- triclinic Rb3K5Pd4S4Se4 in P1, no. 1: mBEEF (remark: doubtful: it includes the strain energy of another functional's geometry) formation energy -1.05 eV/atom
- hexagonal LaCu3Ge2 (10-10) in P6_3/mmc, no. 194, 7.1 Å slab: DFT-PBEsol surface energy 1.47 J/m2
- orthorhombic InAl2NP2 in Imm2, no. 44: DFT-r2SCAN lattice constant a 3.773 Å, lattice constant b 11.07 Å, lattice constant c 5.257 Å
- Mg3ZnO4 in Cm, (010) surface, 8.2 Å film: DFT (LDA) electron affinity 3.43 eV
- hexagonal IrCu3 in P6_3/mmc, no. 194, neutral C at an interstitial site (C_i), 24-atom supercell: DFT-r2SCAN largest shift of a host atom 0.153 Å
- tetragonal RhPd2In4 in I4/mmm, no. 139: r²SCAN+SOC density of states within about 0.4 eV of the Fermi level 0.449 states/eV per atom
- monoclinic strontium fluoroberyllate (SrBeF4) in P2_1/c, no. 14, Mg-for-Be substitution (Mg_Be), 1 of 8 replaced: LC-ωPBE calculated widest gap near the Fermi level 15.16 eV, calculated gap between filled and empty levels 15.16 eV
- γ-MoC in P-6m2, Pd substituting for Mo, 1 in 18: DFT-r2SCAN density of states within about 0.4 eV of the Fermi level 0.274 states/eV per atom